Calculated properties

[DFT-HSE06] c-boron nitride, zinc at an interstitial site, neutral charge state (remark: from a small supercell, whose images affect the defect strongly): separation between zinc and its 4th closest neighboring nitrogen atom = 1.83 angstrom, spring constant along the line from zinc to the 4th closest nitrogen atom = 17.0 eV/Å²